{"compound": "wurtzite GaN", "space_group": "P63mc", "system": "vacancy of Ga next to a vacancy of N, charge +3, spin 3/2, about Cs symmetry, nucleus: Ga with 4 N at 1.93 to 1.94 Å, 1.94 Å from the atom with the most spin, mean of 2 alike, the higher in isotropic coupling's size of 2 such", "method": "r²SCAN on HSE06 geometries", "remark": "a state with opposed spins is lower; the ground state is unsure", "⁶⁹Ga quadrupole coupling constant [MHz]": 11.0, "atomic spin population (Voronoi partitioning) [electrons]": -0.006}
{"compound": "IGZO", "space_group": "P2/m, no. 10", "system": "F_i defect, Ga and Zn ordered in rows, charge 0, spin 1/2, about Cs symmetry, nucleus: Ga with 4 O at 1.81 to 1.86 Å, 1.81 Å from the atom with the most spin", "method": "PBEsol on HSE06 geometries", "⁶⁹Ga quadrupole coupling constant [MHz]": 17.9, "atomic spin population (Voronoi partitioning) [electrons]": -0.004}
{"compound": "β-Ga2O3", "space_group": "C2/m", "system": "P on O's site, charge 0, spin 1/2, on the O site with 3 Ga at a mean 1.91 Å, about Cs symmetry, nucleus: Ga with 4 O at 1.84 to 1.87 Å, 3.06 Å from the atom with the most spin, mean of 2 alike", "method": "DD-PBE0 on HSE06 geometries", "remark": "this charge is never the stable one", "⁶⁹Ga quadrupole coupling constant [MHz]": 18.4, "atomic spin population (Voronoi partitioning) [electrons]": 0.010}